Simulation summary

| Crystal | Symmetry | System | Functional | Remark | A_iso(⁶⁹Ga) [MHz] | ⁶⁹Ga anisotropic hyperfine parameter b (A∥ = a + 2b) [MHz] |
|---|---|---|---|---|---|---|
| wurtzite GaN | P63mc | Be on Ga's site next to a vacancy of Ga, charge -1, spin 3/2, about C1 symmetry, nucleus: Ga with 4 N at 1.93 to 1.97 Å, 1.93 Å from the atom with the most spin | hybrid DFT (HSE06) | the isotropic part lacks core polarization | -38.1 | 1.26 |
| β-Ga2O3 | C2/m, #12 | nearest-neighbor H_i–Ca_Ga pair, charge +1, spin 1/2, on the Ga site with 6 O at a mean 2.00 Å, about C1 symmetry, nucleus: Ga with 6 O at 1.94 to 2.07 Å, 4.39 Å from the atom with the most spin | PBEsol on HSE06 geometries | the isotropic part lacks core polarization | -12.0 | 0.78 |